Compound, Space group, System, Method, Lowest optical phonon frequency at Γ (imaginary shown as negative) [cm^-1]
Au2Se, P-3m1, -, r2SCAN meta-GGA, 88.49
BaMgAsBr, P4/nmm, -2% biaxial strain in the (110) plane, PET-OMAD-S (machine-learned potential), 48.55